Simulation summary

| Crystal | Space group | Functional | Mean shortest distance from As to any other atom [Å] |
|---|---|---|---|
| Ta4AsP7 | P1 | r²SCAN | 2.283 |